Calculated properties

With WC, we obtain for Li4Sc2TaNbS8 [#12] (remark: doubtful: it includes the strain energy of another functional's geometry) an E_form of -1.50 eV/atom.